Calculated properties

[r2SCAN+rVV10] F4MoN2 (P-1), uniaxial strain ε = +0.8% along [100]: magnetic moment = 0.29 μB/atom
[PBEsol] LuGaB2O6 (R-3) (remark: without LO-TO splitting): highest zone-center phonon = 1226 cm-1